Calculated properties

DD-PBE0 on HSE06 geometries run on cubic In2O3, F_i–F_i, charge -1, spin 1/2, about C1 symmetry, nucleus: In with 6 O at 2.12 to 2.26 Å, 2.26 Å from the atom with the most spin (remark: the isotropic part lacks core polarization) finished: isotropic ¹¹⁵In hyperfine coupling a = -59.7 MHz, axial ¹¹⁵In hyperfine coupling b (A∥ = a + 2b) = -1.96 MHz
PBEsol on HSE06 geometries run on GaInO4Zn in P2/m, Mn_Ga, Ga and Zn ordered in rows, charge +2, spin 1, about Cs symmetry, nucleus: In with 6 O at 2.13 to 2.28 Å, 3.61 Å from the atom with the most spin, mean of 2 alike (remark: the isotropic part lacks core polarization) finished: isotropic ¹¹⁵In hyperfine coupling a = 11.1 MHz, axial ¹¹⁵In hyperfine coupling b (A∥ = a + 2b) = 1.64 MHz